Simulation summary

r²SCAN0 gives triclinic C14H18Br2At2N2 (#2) (under 4.5 GPa) a calculated bandgap of 3.83 eV.
HSE12s+SOC predicts that monoclinic Sc6Se5 (#12) has a calculated bandgap of 0.00 eV.
HSE06 hybrid DFT gives tetragonal Ca2Ir4ZnSn3 (#115) a calculated bandgap of 0.00 eV.
vdW-DF3-opt1 predicts that monoclinic Sn2H2Cl4 (#14) has a calculated bandgap of 3.13 eV.